Simulation summary

Formula  Case  Theory  Remark  Result
isolated slab of 6 cation layers cleaved from bulk α-Ga2O3 (corundum, R-3c) along the (0001) plane  indexed in a 5.0 × 5.0 × 13.4 Å basis, double-sided H2O adsorption, 1 per side per 22 Å² cell  r²SCAN on r²SCAN+rVV10 geometries  not checked against measurements  energy relative to the bulk β (C2/m) phase and free H2O at 0 K 109.7 meV per cation; energy of the crystal that it was cut from relative to the bulk β (C2/m) phase 28.6 meV per cation
wurtzite GaN with Ca on 33.3% of the cation sites and Nb on 16.7% of the cation sites  stress-free, one quasi-random Ga24Ca16Nb8N48 cell  LDA  not checked against measurements  longitudinal acoustic velocity along c (open circuit) 5.60 km/s
Al(N(CH3)2) adsorbed on Al/Ir-terminated IrAl(110)  -  rev-vdW-DF2  this method missed its lab check  energy of formation from Al(s), CH4(g), NH3(g) and H2(g) -0.36 eV
vacuum-separated HfO2 (-111) slab containing 6 cation layers and constructed from the monoclinic structure (space group P21/c)  bare, doped with 1 La for Hf and 1 interstitial H per 44 Å² cell, dopants in the middle layers  LDA on r²SCAN+rVV10 geometries  not checked against measurements  doping reaction energy (reactants: H2O and hexagonal La2O3, by-product: monoclinic HfO2) 0.630 eV per La; absolute value of the change in the vacuum potential jump on dopant incorporation 0.58 eV